Simulation summary

Compound; Symmetry; System; Theory; Result; measured
ScB2As3; Cmc21; at 16 GPa; r²SCAN; V/N 14.8 Å³ per atom; -
ordered Hg0.25Cd0.75S0.75Se0.25; P3m1, trigonal; -; PET-OMat-S+D3(BJ) (machine-learned potential); V/N 26.2 Å³ per atom; -
ZrMoN2; P-3m1; -; PET-OMat-S (machine-learned potential); V/N 11.2 Å³ per atom; -
BaO (barium monoxide); P4/nmm, tetragonal; -; r²SCAN+D3(BJ); electron band mass 0.75 m_0; BaO (phase not stated): electron mass = 0.59 m_e (600 K, Hall mobility)